First-principles data

At the r²SCAN level, ZrTiCN (P4/mmm) shows a formation energy per atom of -1.44 eV atom⁻¹.
At the GGA-PBEsol level, a freestanding sheet of GaIn₄AlTe₃Se₃ shows a formation energy per atom of -0.39 eV atom⁻¹.
According to LDA, TaYBr₈ (P2) has a formation energy per atom of -1.59 eV atom⁻¹.
At the r²SCAN level, Mn₂SrBaO₆ (P-6m2) (remark: not the ground state; doubtful: it includes the strain energy of another functional's geometry) shows a formation energy per atom of -2.55 eV atom⁻¹.
According to GGA-PBEsol, MnP-type NiSi (remark: doubtful: it includes the strain energy of another functional's geometry) has a formation energy per atom of -0.58 eV atom⁻¹. When it is measured, the formation enthalpy is -89.6 kJ/mol (298 K).
At the r²SCAN+D3(BJ) level, Sn3SiSSe7 (P1) (remark: doubtful: it includes the strain energy of another functional's geometry) shows a formation energy per atom of -0.43 eV atom⁻¹.
According to r²SCAN, SnTi₂ZrTe₈ (P2/m) (remark: doubtful: it includes the strain energy of another functional's geometry) has a formation energy per atom of -0.65 eV atom⁻¹.
According to GGA-PBE, HfZr2Ti2N5 (I4/mmm) has a formation energy per atom of -1.70 eV atom⁻¹.
At the GGA-PBE level, NbSiAs (P4/nmm) shows a formation energy per atom of -0.60 eV atom⁻¹.
At the GGA-PBEsol level, InB2N3 (Cmc21) shows a formation energy per atom of -0.67 eV atom⁻¹.
According to LDA, alpha-NaS (remark: doubtful: it includes the strain energy of another functional's geometry) has a formation energy per atom of -0.92 eV atom⁻¹. In the lab, it shows a formation enthalpy of -94.9 kcal/mol for Na2S2 (298 K).
According to PET-OMat-S (machine-learned potential), TiPtSi2 (Pmc21) has a formation energy per atom of -0.58 eV atom⁻¹.
According to GGA-PBEsol, Ga₃As₂Sb (P3m1) has a formation energy per atom of -0.22 eV atom⁻¹.
According to PET-OMat-S (machine-learned potential), W₂Nb₅TiC₄ (Pm) has a formation energy per atom of -0.44 eV atom⁻¹.
At the LDA level, HfZrO4 (Cmmm) (remark: doubtful: it includes the strain energy of another functional's geometry) shows a formation energy per atom of -3.82 eV atom⁻¹.
At the PW91 level, Zr₂Hf₃N₅ (C2/m) (remark: doubtful: it includes the strain energy of another functional's geometry) shows a formation energy per atom of -1.80 eV atom⁻¹.
At the GGA-PBEsol level, Sc2AlAs3 (Immm) (remark: doubtful: it includes the strain energy of another functional's geometry) shows a formation energy per atom of -0.92 eV atom⁻¹.
At the PET-OMAD-S (machine-learned potential) level, Cs₂GeCS (P-6m2) shows a formation energy per atom of 0.27 eV atom⁻¹.
At the PBE+D3(BJ) level, a freestanding sheet of orthorhombic WTe₂ (1L) shows a formation energy per atom of 0.04 eV atom⁻¹.
According to r²SCAN, HgAs₂O₆ (P-31m) has a formation energy per atom of -1.18 eV atom⁻¹.
According to PET-MAD-S 1.6 (machine-learned potential), PtBi2 (I4/mmm) has a formation energy per atom of -0.06 eV atom⁻¹.
According to LDA, thortveitite-type In₂Ge₂O₇ (remark: doubtful: it includes the strain energy of another functional's geometry) has a formation energy per atom of -1.89 eV atom⁻¹.
According to GGA-PBE, Co₂Pd₄Si₃ (Amm2) (remark: doubtful: it includes the strain energy of another functional's geometry) has a formation energy per atom of -0.50 eV atom⁻¹.
At the MACE-MPA-0 (machine-learned potential) level, a sheet of Pt4S3Se4Te (Pm) (1 layer) (remark: doubtful: it includes the strain energy of another functional's geometry) shows a formation energy per atom of -0.33 eV atom⁻¹.